r2SCAN+rVV10 shifted to the HSE06 gap predicts that Ac2 Pr1 Rb3 S6 (C2/m, #12) has a principal refractive index at 589 nm (axis inclined 33° to c) of 2.10, a refractive index n along [010] at λ = 589 nm of 2.22 and a real part of the refractive index at 589 nm with the electric field 50° off the a axis of 2.22.

r2SCAN gives F6 Na2 Sb1 (P42/mnm, #136) a net spin moment of 0.00 μB per atom.

r2SCAN predicts that Ge4 Pd5 Pt4 (I4/m, #87) has an absorptive part of the interband relative permittivity at 3 eV of 11 and an absorptive part of the interband relative permittivity at 5 eV of 7.5.

r2SCAN+U predicts that TlUCl5 (C2/c) has a net spin moment of 0.00 μB per atom.

r2SCAN gives Cd4BeS5 (I-4) a second-order elastic constant C11 of 90.8 GPa, a second-order elastic constant C12 of 49.7 GPa, a second-order elastic constant C13 of 57.2 GPa, a second-order elastic constant C33 of 87.0 GPa, a second-order elastic constant C44 of 32.3 GPa and a second-order elastic constant C66 of 25.8 GPa.

r2SCAN gives MoFe4Ir (F-43m) an average volume of molybdenum atoms by Bader partitioning of 14.2 Å^3, an average volume of iron atoms by Bader partitioning of 10.6 Å^3 and an average volume of iridium atoms by Bader partitioning of 18.9 Å^3.

r2SCAN gives Ba1 Mg1 Rh1 Zn2 (P4/mmm, #123) an optical reflectivity R at 450 nm of 35 %, an optical reflectivity R at 550 nm of 39 %, an optical reflectivity R at 633 nm of 37 % and an optical reflectivity R at 650 nm of 36 %.

r2SCAN shifted to the HSE06 gap gives Ca1 Hf1 O8 P2 (Pnma, #62) a refractive index n along [100] at λ = 589 nm of 1.73, a refractive index n along [010] at λ = 589 nm of 1.69 and an index of refraction for c-polarized light (589 nm) of 1.71.

r2SCAN predicts that MnPt3Sb8 (R-3) has a V/N of 23.2 Å^3/atom.

r2SCAN+U gives Cs1 F6 Ga1 Mn1 (Imma, #74) an E_hull of 7 meV atom⁻¹ and a density ρ of 4.26 g/cc.

r2SCAN gives Ge4 Ni1 Rh3 (Pm, #6) a shear elastic modulus of 77.0 GPa, a modulus of elasticity of 200 GPa, a Poisson's ratio of 0.30, a density ρ of 9.26 g/cc, a bulk modulus −V(∂P/∂V) of 165 GPa and a Ranganathan–Ostoja-Starzewski anisotropy index of 0.63.

r2SCAN+U+rVV10 predicts that Br2 Cl1 Cr1 In1 (P4/mmm, #123) has a theoretical band gap of the insulating spin channel of 2.97 eV.